* ordered W<sub>0.5</sub>Mo<sub>0.5</sub>S<sub>2</sub> (P-6m2), +2.4% uniaxial strain parallel to [0001]: PBE+D3(BJ) cell parameter a 3.149 Å, unit-cell parameter c 12.39 Å, crystal density 6.368 g/cc, mean NN distance 2.405 Å, shortest W–X distance (X in the first shell) 2.408 Å, first-shell W bond distance (max.) 2.408 Å
* ZrTaWN3 (P3m1): DFT (r2SCAN) cell parameter a 3.140 Å, unit-cell parameter c 7.674 Å, crystal density 12.62 g/cc, mean NN distance 2.189 Å, shortest W–X distance (X in the first shell) 2.154 Å, first-shell W bond distance (max.) 2.231 Å
* hcp Zn (P6<sub>3</sub>/mmc), +0.75% (11-20) biaxial strain: DFT-PBEsol cell parameter a 2.622 Å, unit-cell parameter c 4.807 Å, crystal density 7.625 g/cc, mean NN distance 2.602 Å, shortest Zn–X distance (X in the first shell) 2.602 Å, first-shell Zn bond distance (max.) 2.844 Å; vs measured: unstrained Zn (hcp, P63/mmc): a = 2.665, c = 4.947 Å (298 K), density = 7.1 g/cm³ (298 K)
* AlB<sub>2</sub>N<sub>3</sub> (Cmc2<sub>1</sub>), -0.8% (010) biaxial strain: DFT (r2SCAN) cell parameter a 2.701 Å, lattice parameter b 14.66 Å, unit-cell parameter c 4.327 Å, crystal density 3.511 g/cc, mean NN distance 1.608 Å, shortest B–X distance (X in the first shell) 1.561 Å